{"formula": "PtPdK4H4", "sg": "Cmmm", "xc": "PET-MAD-S 1.6 (machine-learned potential)", "enthalpy of formation [eV atom⁻¹]": -0.3}